First-principles data

Q: What does r2SCAN meta-GGA give for CuPdAsSe2 in Cmc21, no. 36?
A: The K0 is 92 GPa.